1. Rb₂PdI₂Br₄ (I4/mmm, No. 139): r²SCAN+rVV10 mean Rb on-site force constant 14 N/m, mean Pd on-site force constant 207 N/m, mean I on-site force constant 44 N/m, mean Br on-site force constant 70 N/m
2. C₂H₆N₄O₄PRb (Fdd2, No. 43): r²SCAN+rVV10 mean Rb on-site force constant 37 N/m, mean C on-site force constant 925 N/m, mean P on-site force constant 991 N/m, mean O on-site force constant 390 N/m, mean N on-site force constant 789 N/m, mean H on-site force constant 261 N/m
3. Ba₃SrRhO₆ (R3̄c, No. 167): r²SCAN mean Ba on-site force constant 97 N/m, mean Sr on-site force constant 157 N/m, mean Rh on-site force constant 445 N/m, mean O on-site force constant 119 N/m
4. SrCdOS (P6₃mc, No. 186): r²SCAN mean Sr on-site force constant 103 N/m, mean Cd on-site force constant 118 N/m, mean O on-site force constant 127 N/m, mean S on-site force constant 103 N/m
5. Ba2P7I (P21/m): r²SCAN+rVV10 mean Ba on-site force constant 55 N/m, mean P on-site force constant 181 N/m, mean I on-site force constant 47 N/m
6. SrZrSi₂O₇ (P2₁/c, No. 14): r²SCAN mean Sr on-site force constant 98 N/m, mean Zr on-site force constant 381 N/m, mean Si on-site force constant 744 N/m, mean O on-site force constant 305 N/m
7. LiHSeO₃ (P2₁2₁2₁, No. 19): r²SCAN mean Li on-site force constant 73 N/m, mean H on-site force constant 205 N/m, mean Se on-site force constant 578 N/m, mean O on-site force constant 285 N/m
8. CuMg14AlO16 (P4/mmm): r²SCAN mean Cu on-site force constant 70 N/m, mean Mg on-site force constant 191 N/m, mean Al on-site force constant 261 N/m, mean O on-site force constant 198 N/m
9. Li₂(BF₄)F (I4₁/amd, No. 141): r²SCAN mean Li on-site force constant 53 N/m, mean B on-site force constant 611 N/m, mean F on-site force constant 203 N/m
10. Cu₂HfTe₂Se (C2/m, No. 12): r²SCAN mean Cu on-site force constant 73 N/m, mean Hf on-site force constant 165 N/m, mean Te on-site force constant 127 N/m, mean Se on-site force constant 124 N/m
11. FeZrF₆ (P1̄, No. 2): r²SCAN+U mean Fe on-site force constant 189 N/m, mean Zr on-site force constant 471 N/m, mean F on-site force constant 118 N/m
12. UH₁₂C₈O₆ (P1̄, No. 2): r²SCAN+rVV10 mean U on-site force constant 759 N/m, mean H on-site force constant 223 N/m, mean C on-site force constant 819 N/m, mean O on-site force constant 361 N/m
13. SrAuO₂ (C2/m, No. 12): r²SCAN mean Sr on-site force constant 99 N/m, mean Au on-site force constant 308 N/m, mean O on-site force constant 167 N/m
14. YNb₃S₆ (P6₃/mcm, No. 193): r²SCAN mean Y on-site force constant 127 N/m, mean Nb on-site force constant 325 N/m, mean S on-site force constant 179 N/m
15. NaCa₃RuO₆ (R3̄c, No. 167): r²SCAN mean Na on-site force constant 98 N/m, mean Ca on-site force constant 117 N/m, mean Ru on-site force constant 591 N/m, mean O on-site force constant 172 N/m
16. ZnMnO(PO₄) (C2/c, No. 15): r²SCAN+U mean Zn on-site force constant 163 N/m, mean Mn on-site force constant 326 N/m, mean P on-site force constant 958 N/m, mean O on-site force constant 316 N/m
17. SrB₂S₄ (R3̄, No. 148): r²SCAN mean Sr on-site force constant 48 N/m, mean B on-site force constant 327 N/m, mean S on-site force constant 205 N/m
18. Cs₂SeCl₆ (Fm3̄m, No. 225): r²SCAN+rVV10 mean Cs on-site force constant 30 N/m, mean Se on-site force constant 204 N/m, mean Cl on-site force constant 57 N/m
19. MnMoN₂ (Pbcm, No. 57): r²SCAN mean Mn on-site force constant 114 N/m, mean Mo on-site force constant 539 N/m, mean N on-site force constant 236 N/m
20. CaBiF₆ (R3̄, No. 148): r²SCAN mean Ca on-site force constant 141 N/m, mean Bi on-site force constant 375 N/m, mean F on-site force constant 84 N/m
21. Sc₃Ir₄Sn (R3̄m, No. 166): r²SCAN mean Sc on-site force constant 168 N/m, mean Ir on-site force constant 144 N/m, mean Sn on-site force constant 168 N/m
22. Ca₂Al₃O₅(OH)₃ (Cmce, No. 64): r²SCAN mean Ca on-site force constant 136 N/m, mean Al on-site force constant 460 N/m, mean O on-site force constant 313 N/m, mean H on-site force constant 261 N/m
23. HoScS₃ (Pnma, No. 62): r²SCAN mean Ho on-site force constant 115 N/m, mean Sc on-site force constant 148 N/m, mean S on-site force constant 117 N/m
24. Zn₃FeCr₈S₁₆ (R3m, No. 160): r²SCAN mean Zn on-site force constant 106 N/m, mean Fe on-site force constant 130 N/m, mean Cr on-site force constant 195 N/m, mean S on-site force constant 158 N/m